## CoNi3(10-11) (R-3m), terminated by half a layer of Ni, with Ni and Co beneath
r²SCAN results
azimuthally averaged tensile surface stress: 1.9 N/m